First-principles data

At the SCAN+rVV10 level, MgCu2PbSe4 in I-4 shows a density of states within about 0.2 eV of the Fermi level of 0.258 states/eV per atom.
At the AM05 level, Co2AuCuSn4 in P-3m1 shows a density of states within about 0.2 eV of the Fermi level of 0.601 states/eV per atom.
According to GGA-PBEsol, Cu6 Ni1 Zn1 in P4/mmm has a density of states within about 0.2 eV of the Fermi level of 0.358 states/eV per atom.
At the r²SCAN level, Au2 Mo3 in I4/mmm shows a density of states within about 0.2 eV of the Fermi level of 0.648 states/eV per atom, a shear modulus (Hill average) of 68.17 GPa, a Young's modulus (Hill average) of 183.0 GPa, an elastic constant C11 of 239.3 GPa, an elastic constant C12 of 185.1 GPa and an elastic constant C13 of 149.1 GPa.
According to r²SCAN, Heusler Ni₂CuSn (ε_biax = -3% in the (111) plane, all other strains zero) has a density of states within about 0.2 eV of the Fermi level of 0.479 states/eV per atom, a mean Fermi velocity of 6.825 10⁵ m/s, an energy relative to the unstrained cell of 32.00 meV/atom and a mean in-plane stress, positive in tension of -14.35 GPa.
According to r²SCAN, Hf3 P4 in C2/m has a density of states within about 0.2 eV of the Fermi level of 0.157 states/eV per atom.
According to GGA-PBEsol, Ag5 Al1 Zn2 in I4/mmm (remark: doubtful: the k-mesh, or the interpolation on it, may be too coarse) has a density of states within about 0.2 eV of the Fermi level of 0.229 states/eV per atom.
According to WC, Al1 Pt1 Rh1 Ru1 in F4̄3m (at the lattice parameters of RuCoPtAl) has a density of states within about 0.2 eV of the Fermi level of 1.331 states/eV per atom and a mean Fermi velocity of 2.314 10⁵ m/s.
According to GGA-PBEsol, MoPd3Rh5 in Imm2 has a density of states within about 0.2 eV of the Fermi level of 1.002 states/eV per atom.
According to r²SCAN, MoCu2B4 in Immm has a density of states within about 0.2 eV of the Fermi level of 0.540 states/eV per atom.
At the SCAN level, Pt1 Si4 in Ccce (at a pressure of 2.5 GPa) shows a density of states within about 0.2 eV of the Fermi level of 0.090 states/eV per atom.
At the DFT-LDA level, Br3 Co1 K1 in P6₃/mmc (without spin polarization) shows a density of states within about 0.2 eV of the Fermi level of 1.145 states/eV per atom.
According to r²SCAN, Al2 B2 Bi1 In1 Sb4 in Imm2 (shear strain of +1.5% between the [001] and [100] directions) has a density of states within about 0.2 eV of the Fermi level of 0.065 states/eV per atom, an energy relative to the unstrained cell of 0.754 meV/atom and a shear stress of 0.637 GPa.
At the SOGGA level, Ge3 Hf2 Nb2 in C2/m shows a density of states within about 0.2 eV of the Fermi level of 0.394 states/eV per atom.
According to r²SCAN+rVV10, B1 Ga1 Mn1 in Cmmm has a density of states within about 0.2 eV of the Fermi level of 0.365 states/eV per atom.
According to r²SCAN, WPt5 in P4/mmm (at 10 GPa) has a density of states within about 0.2 eV of the Fermi level of 1.093 states/eV per atom.
At the LDA (VWN) level, In2 Lu1 Mg1 Pd4 in R3̄m shows a density of states within about 0.2 eV of the Fermi level of 0.378 states/eV per atom.
At the optB88-vdW level, Ta4ZrFe5 in P4/mmm (at 6 GPa) shows a density of states within about 0.2 eV of the Fermi level of 0.787 states/eV per atom, a spin polarisation near the Fermi level of 66.58 % and a largest spin moment on one atom of 1.043 μB.
At the DFT-LDA level, Fe5 Si1 in P3̄m1 shows a density of states within about 0.2 eV of the Fermi level of 1.052 states/eV per atom, a spin polarisation near the Fermi level of 16.47 % and a largest spin moment on one atom of 2.265 μB.
According to GGA-PBEsol, Lu5BiS4 in Immm has a density of states within about 0.2 eV of the Fermi level of 0.398 states/eV per atom, a shear modulus (Hill average) of 43.25 GPa, a Young's modulus (Hill average) of 112.5 GPa, a Poisson's ratio (Hill average) of 0.301, a longitudinal speed of sound in a polycrystal of 3.956 km/s and a transverse speed of sound in a polycrystal of 2.110 km/s.
According to N12, Ta5W4Co in P4/mmm has a density of states within about 0.2 eV of the Fermi level of 0.681 states/eV per atom.
At the SOGGA level, As1 Cu3 Te4 in I4̄2m (at the lattice parameters of Cu₃SbTe₄) shows a density of states within about 0.2 eV of the Fermi level of 0.417 states/eV per atom.
At the r²SCAN level, AgPtAu6 in I4/mmm (on the lattice of MgPtAu6) shows a density of states within about 0.2 eV of the Fermi level of 0.333 states/eV per atom, a shear modulus (Hill average) of 23.19 GPa, a Young's modulus (Hill average) of 66.48 GPa, an elastic constant C11 of 186.4 GPa, an elastic constant C12 of 164.7 GPa and an elastic constant C13 of 153.0 GPa.
According to r²SCAN, Al3 B1 Ga1 Sb5 in R3m has a density of states within about 0.2 eV of the Fermi level of 0.033 states/eV per atom.